Computed values

Q: What does DD-r2SCAN give for a carbon–indium defect pair (C_Ge–In_Ge) in diamond-cubic Ge [No. 227] (in its lowest form at each charge)?
A: The relaxation volume (charge -1, Fermi level at the valence band top) is -16.0 Å³, the relaxation volume (charge -1, Fermi level at the conduction band bottom) is -23.7 Å³, the slope of the formation energy with tensile biaxial strain in the (001) plane (charge -1, Fermi level at the valence band top) is 96 meV/%, the slope of the formation energy with tensile strain under uniaxial stress along [110] (charge -1, Fermi level at the valence band top, minimum over orientations) is 40 meV/% and the slope of the formation energy with tensile strain under uniaxial stress along [110] (charge -1, Fermi level at the valence band top, maximum over orientations) is 54 meV/%.

Q: What does DD-r2SCAN give for a titanium–yttrium defect pair (Ti_Al–Y_Al) in wurtzite AlN [No. 186] (in its lowest form at each charge) (remark: not checked against measurements)?
A: The relaxation volume (charge +1, Fermi level at the valence band top) is 15.1 Å³, the relaxation volume (charge +1, Fermi level at the conduction band bottom) is 22.1 Å³, the slope of the formation energy with tensile biaxial strain in the (001) plane (charge +1, Fermi level at the valence band top) is -296 meV/%, the slope of the formation energy with tensile strain under uniaxial stress along [100] (charge +1, Fermi level at the valence band top, minimum over orientations) is -108 meV/% and the slope of the formation energy with tensile strain under uniaxial stress along [100] (charge +1, Fermi level at the valence band top, maximum over orientations) is -99 meV/%.

Q: What does HSE06 give for a gallium–fluorine defect pair (Ga_In–F_i) in bixbyite In2O3 [No. 206] (in its lowest form at each charge) (remark: not checked against measurements)?
A: The relaxation volume (charge -1, Fermi level at the valence band top) is -1.4 Å³, the relaxation volume (charge -1, Fermi level at the conduction band bottom) is -7.4 Å³, the slope of the formation energy with tensile biaxial strain in the (001) plane (charge -1, Fermi level at the valence band top, minimum over orientations) is 11 meV/%, the slope of the formation energy with tensile biaxial strain in the (001) plane (charge -1, Fermi level at the valence band top, maximum over orientations) is 22 meV/%, the slope of the formation energy with tensile strain under uniaxial stress along [110] (charge -1, Fermi level at the valence band top, minimum over orientations) is -30 meV/% and the slope of the formation energy with tensile strain under uniaxial stress along [110] (charge -1, Fermi level at the valence band top, maximum over orientations) is 38 meV/%.

Q: What does r²SCAN give for an iron–lithium defect pair (Fe_Ga–Li_i) in wurtzite GaN (in its lowest form at each charge) (remark: not checked against measurements)?
A: The relaxation volume (charge 0) is 7.0 Å³, the slope of the formation energy with tensile biaxial strain in the (001) plane (charge 0) is -127 meV/%, the slope of the formation energy with tensile strain under uniaxial stress along [100] (charge 0, minimum over orientations) is -59 meV/% and the slope of the formation energy with tensile strain under uniaxial stress along [100] (charge 0, maximum over orientations) is -34 meV/%.

Q: What does r²SCAN give for W on Hf's site next to Y on Hf's site in monoclinic HfO2 [P21/c] (in its lowest form at each charge) (remark: not checked against measurements)?
A: The relaxation volume (charge +1, Fermi level at the valence band top) is 1.0 Å³, the relaxation volume (charge +1, Fermi level at the conduction band bottom) is 1.8 Å³, the slope of the formation energy with tensile biaxial strain in the (001) plane (charge +1, Fermi level at the valence band top) is -16 meV/% and the slope of the formation energy with tensile strain under uniaxial stress along [100] (charge +1, Fermi level at the valence band top) is 21 meV/%.

Task: estimate the r²SCAN result for Au on Si's site next to interstitial Cr in diamond cubic Si [Fd-3m] (in its lowest form at each charge).
Answer: relaxation volume (charge -1, Fermi level at the valence band top) 8.9 Å³, relaxation volume (charge -1, Fermi level at the conduction band bottom) 11.7 Å³, slope of the formation energy with tensile biaxial strain in the (001) plane (charge -1, Fermi level at the valence band top, minimum over orientations) -108 meV/%, slope of the formation energy with tensile biaxial strain in the (001) plane (charge -1, Fermi level at the valence band top, maximum over orientations) -48 meV/%, slope of the formation energy with tensile strain under uniaxial stress along [110] (charge -1, Fermi level at the valence band top, minimum over orientations) -55 meV/% and slope of the formation energy with tensile strain under uniaxial stress along [110] (charge -1, Fermi level at the valence band top, maximum over orientations) 2 meV/%

Q: What does r²SCAN give for a hafnium–oxygen defect pair (Hf_Ga–O_i) in beta-Ga2O3 (in its lowest form at each charge) (remark: not checked against measurements)?
A: The relaxation volume (charge +1, Fermi level at the valence band top) is 14.4 Å³, the relaxation volume (charge +1, Fermi level at the conduction band bottom) is 21.6 Å³, the slope of the formation energy with tensile biaxial strain in the (001) plane (charge +1, Fermi level at the valence band top) is -205 meV/% and the slope of the formation energy with tensile strain under uniaxial stress along [100] (charge +1, Fermi level at the valence band top) is -21 meV/%.

Q: What does r²SCAN give for Li on Mg's site next to Ti on Mg's site in MgO [Fm-3m] (in its lowest form at each charge) (remark: not checked against measurements)?
A: The relaxation volume (charge -1, Fermi level at the valence band top) is 3.7 Å³ and the relaxation volume (charge -1, Fermi level at the conduction band bottom) is -6.1 Å³.

Q: What does r²SCAN give for a lead-on-zinc substitution in zinc-blende ZnSe [No. 216] (in its lowest form at each charge) (remark: not checked against measurements)?
A: The relaxation volume (charge +1, Fermi level at the valence band top) is 25.2 Å³, the relaxation volume (charge +1, Fermi level at the conduction band bottom) is 35.8 Å³, the slope of the formation energy with tensile biaxial strain in the (001) plane (charge +1, Fermi level at the valence band top) is -85 meV/% and the slope of the formation energy with tensile strain under uniaxial stress along [110] (charge +1, Fermi level at the valence band top) is -43 meV/%.

Task: estimate the HSE06 result for a platinum-on-indium substitution in cubic InP [No. 216] (in its lowest form at each charge) (remark: the spin is unsure).
Answer: relaxation volume (charge 0) -13.3 Å³, slope of the formation energy with tensile biaxial strain in the (001) plane (charge 0) 53 meV/% and slope of the formation energy with tensile strain under uniaxial stress along [110] (charge 0) 26 meV/%

Task: estimate the HSE06 result for Au on Zn's site in zinc-blende ZnS [F-43m] (in its lowest form at each charge) (remark: the spin is unsure; not checked against measurements).
Answer: relaxation volume (charge +1, Fermi level at the valence band top) 7.5 Å³, relaxation volume (charge +1, Fermi level at the conduction band bottom) 17.6 Å³, slope of the formation energy with tensile biaxial strain in the (001) plane (charge +1, Fermi level at the valence band top, minimum over orientations) -63 meV/%, slope of the formation energy with tensile biaxial strain in the (001) plane (charge +1, Fermi level at the valence band top, maximum over orientations) -12 meV/%, slope of the formation energy with tensile strain under uniaxial stress along [110] (charge +1, Fermi level at the valence band top, minimum over orientations) -61 meV/% and slope of the formation energy with tensile strain under uniaxial stress along [110] (charge +1, Fermi level at the valence band top, maximum over orientations) -3 meV/%

Task: estimate the DD-r2SCAN result for a chlorine–lanthanum defect pair (Cl_O–La_Zr) in monoclinic ZrO2 [No. 14] (in its lowest form at each charge) (remark: not checked against measurements).
Answer: relaxation volume (charge +2, Fermi level at the valence band top) 19.4 Å³, relaxation volume (charge +2, Fermi level at the conduction band bottom) 20.0 Å³, slope of the formation energy with tensile biaxial strain in the (001) plane (charge +2, Fermi level at the valence band top) -303 meV/% and slope of the formation energy with tensile strain under uniaxial stress along [100] (charge +2, Fermi level at the valence band top) -98 meV/%

Q: What does HSE06 give for a carbon–hafnium defect pair (C_O–Hf_Si) in α-quartz SiO2 (in its lowest form at each charge) (remark: depends on the cell's size; not checked against measurements)?
A: The relaxation volume (charge +1, Fermi level at the valence band top) is 9.6 Å³ and the relaxation volume (charge +1, Fermi level at the conduction band bottom) is 26.5 Å³.

Task: estimate the HSE06 result for an yttrium–yttrium defect pair (Y_Hf–Y_Hf) in HfSiO4 [No. 141] (in its lowest form at each charge) (remark: not checked against measurements).
Answer: relaxation volume (charge 0) 18.7 Å³

Q: What does DD-r2SCAN give for a nitrogen–hydrogen defect pair (N_O–H_i) in rhombohedral LaAlO3 [No. 167] (in its lowest form at each charge) (remark: rough, as the host's stress is far from linear; not checked against measurements)?
A: The relaxation volume (charge 0) is 5.2 Å³, the slope of the formation energy with tensile biaxial strain in the (001) plane (charge 0) is -102 meV/%, the slope of the formation energy with tensile strain under uniaxial stress along [100] (charge 0, minimum over orientations) is -71 meV/% and the slope of the formation energy with tensile strain under uniaxial stress along [100] (charge 0, maximum over orientations) is 40 meV/%.

Task: estimate the r²SCAN result for an aluminum–aluminum defect pair (Al_Si–Al_Si) in 3C-SiC (in its lowest form at each charge) (remark: the pair may not be bound; not checked against measurements).
Answer: relaxation volume (charge -2, Fermi level at the valence band top) 7.7 Å³, relaxation volume (charge -2, Fermi level at the conduction band bottom) 8.6 Å³, slope of the formation energy with tensile biaxial strain in the (001) plane (charge -2, Fermi level at the valence band top, minimum over orientations) -152 meV/%, slope of the formation energy with tensile biaxial strain in the (001) plane (charge -2, Fermi level at the valence band top, maximum over orientations) -140 meV/%, slope of the formation energy with tensile strain under uniaxial stress along [110] (charge -2, Fermi level at the valence band top, minimum over orientations) -81 meV/% and slope of the formation energy with tensile strain under uniaxial stress along [110] (charge -2, Fermi level at the valence band top, maximum over orientations) -70 meV/%

Task: estimate the DD-r2SCAN result for a lanthanum–yttrium defect pair (La_Al–Y_Al) in α-Al2O3 [No. 167] (in its lowest form at each charge) (remark: not checked against measurements).
Answer: relaxation volume (charge 0) 30.1 Å³, slope of the formation energy with tensile biaxial strain in the (001) plane (charge 0) -1117 meV/%, slope of the formation energy with tensile strain under uniaxial stress along [100] (charge 0, minimum over orientations) -414 meV/% and slope of the formation energy with tensile strain under uniaxial stress along [100] (charge 0, maximum over orientations) -376 meV/%

Q: What does HSE06 give for an aluminum–magnesium defect pair (Al_C–Mg_C) in C [No. 227] (in its lowest form at each charge)?
A: The relaxation volume (charge +1, Fermi level at the valence band top) is 16.7 Å³, the relaxation volume (charge +1, Fermi level at the conduction band bottom) is 17.5 Å³, the slope of the formation energy with tensile biaxial strain in the (001) plane (charge +1, Fermi level at the valence band top) is -862 meV/%, the slope of the formation energy with tensile strain under uniaxial stress along [110] (charge +1, Fermi level at the valence band top, minimum over orientations) is -502 meV/% and the slope of the formation energy with tensile strain under uniaxial stress along [110] (charge +1, Fermi level at the valence band top, maximum over orientations) is -352 meV/%.

Q: What does r²SCAN give for an aluminum–zirconium defect pair (Al_Sc–Zr_Sc) in cubic Sc2O3 [No. 206] (in its lowest form at each charge) (remark: not checked against measurements)?
A: The relaxation volume (charge 0) is -5.0 Å³.

Task: estimate the r²SCAN result for a scandium–vacancy defect pair (Sc_Hf–Va_O) in HfZrO4 [No. 7] (an ordered alloy, in its lowest form at each charge) (remark: not checked against measurements).
Answer: relaxation volume (charge 0) -0.3 Å³

Task: estimate the HSE06 result for an osmium-on-gallium substitution in ZB GaAs (in its lowest form at each charge).
Answer: relaxation volume (charge 0) -2.8 Å³, slope of the formation energy with tensile biaxial strain in the (001) plane (charge 0, minimum over orientations) -19 meV/%, slope of the formation energy with tensile biaxial strain in the (001) plane (charge 0, maximum over orientations) 32 meV/%, slope of the formation energy with tensile strain under uniaxial stress along [110] (charge 0, minimum over orientations) -39 meV/% and slope of the formation energy with tensile strain under uniaxial stress along [110] (charge 0, maximum over orientations) 21 meV/%

Q: What does DD-r2SCAN give for a germanium–hydrogen defect pair (Ge_Y–H_i) in cubic Y2O3 (in its lowest form at each charge) (remark: not checked against measurements)?
A: The relaxation volume (charge 0) is 7.1 Å³, the slope of the formation energy with tensile biaxial strain in the (001) plane (charge 0, minimum over orientations) is -100 meV/%, the slope of the formation energy with tensile biaxial strain in the (001) plane (charge 0, maximum over orientations) is -14 meV/%, the slope of the formation energy with tensile strain under uniaxial stress along [110] (charge 0, minimum over orientations) is -44 meV/% and the slope of the formation energy with tensile strain under uniaxial stress along [110] (charge 0, maximum over orientations) is 11 meV/%.

Task: estimate the HSE06 result for interstitial argon in cubic BAs [No. 216] (in the lowest form on its migration path) (remark: not checked against measurements).
Answer: relaxation volume (charge 0) 25.8 Å³

Q: What does DD-r2SCAN give for a gold-on-gallium substitution in zinc-blende GaP (in its lowest form at each charge) (remark: not checked against measurements)?
A: The relaxation volume (charge -1, Fermi level at the valence band top) is 2.5 Å³, the relaxation volume (charge -1, Fermi level at the conduction band bottom) is 5.3 Å³, the slope of the formation energy with tensile biaxial strain in the (001) plane (charge -1, Fermi level at the valence band top, minimum over orientations) is -91 meV/%, the slope of the formation energy with tensile biaxial strain in the (001) plane (charge -1, Fermi level at the valence band top, maximum over orientations) is 22 meV/%, the slope of the formation energy with tensile strain under uniaxial stress along [110] (charge -1, Fermi level at the valence band top, minimum over orientations) is -45 meV/% and the slope of the formation energy with tensile strain under uniaxial stress along [110] (charge -1, Fermi level at the valence band top, maximum over orientations) is 11 meV/%.

Q: What does DD-r2SCAN give for Cl on O's site next to Cl on O's site in Cu2O [Pn-3m] (in its lowest form at each charge) (remark: not checked against measurements)?
A: The relaxation volume (charge +1, Fermi level at the valence band top) is 11.0 Å³ and the relaxation volume (charge +1, Fermi level at the conduction band bottom) is 14.3 Å³.

Task: estimate the r²SCAN result for an oxygen–vacancy defect pair (O_i–Va_Zr) in ZrSi2 [No. 63] (remark: another form has nearly the same energy).
Answer: relaxation volume (216-site supercell) -0.5 Å³, distance from the defect atom to the nearest Si atom 1.68 Å, distance from the O defect atom to the center of the vacant site 1.71 Å and Bader charge of the O defect atom -1.69 e

Task: estimate the r²SCAN result for N on O's site next to Sn on Zn's site in wurtzite ZnO [P63mc] (in its lowest form at each charge) (remark: not checked against measurements).
Answer: relaxation volume (charge +1, Fermi level at the valence band top) 9.8 Å³, relaxation volume (charge +1, Fermi level at the conduction band bottom) 11.5 Å³, slope of the formation energy with tensile biaxial strain in the (001) plane (charge +1, Fermi level at the valence band top) -110 meV/%, slope of the formation energy with tensile strain under uniaxial stress along [100] (charge +1, Fermi level at the valence band top, minimum over orientations) -30 meV/% and slope of the formation energy with tensile strain under uniaxial stress along [100] (charge +1, Fermi level at the valence band top, maximum over orientations) -28 meV/%

Q: What does DD-r2SCAN give for As on Ge's site next to As on Ge's site in rutile GeO2 [P42/mnm] (in its lowest form at each charge) (remark: not checked against measurements)?
A: The relaxation volume (charge 0) is 8.8 Å³, the slope of the formation energy with tensile biaxial strain in the (001) plane (charge 0) is -128 meV/% and the slope of the formation energy with tensile strain under uniaxial stress along [100] (charge 0) is -34 meV/%.

Q: What does r²SCAN give for a zinc–vacancy defect pair (Zn_Ga–Va_As) in CuAu-I ordered InGaAs2 [No. 115] (an ordered alloy, in its lowest form at each charge) (remark: not checked against measurements)?
A: The relaxation volume (charge 0) is -12.5 Å³, the slope of the formation energy with tensile biaxial strain in the (001) plane (charge 0) is 80 meV/%, the slope of the formation energy with tensile strain under uniaxial stress along [100] of the tetragonal cell (charge 0, minimum over orientations) is -26 meV/% and the slope of the formation energy with tensile strain under uniaxial stress along [100] of the tetragonal cell (charge 0, maximum over orientations) is 104 meV/%.

Task: estimate the DD-r2SCAN result for a vacancy–fluorine defect pair (Va_Ca–F_i) in α-CaF2 (in its lowest form at each charge) (remark: not checked against measurements).
Answer: relaxation volume (charge -1, Fermi level at the valence band top) 14.3 Å³, relaxation volume (charge -1, Fermi level at the conduction band bottom) 3.0 Å³, slope of the formation energy with tensile biaxial strain in the (001) plane (charge -1, Fermi level at the valence band top) -121 meV/%, slope of the formation energy with tensile strain under uniaxial stress along [110] (charge -1, Fermi level at the valence band top, minimum over orientations) -50 meV/% and slope of the formation energy with tensile strain under uniaxial stress along [110] (charge -1, Fermi level at the valence band top, maximum over orientations) -17 meV/%